GeSe₂O₆ in P2₁/c
functional: PBE
net magnetic moment μ: 0.00 μ_B/atom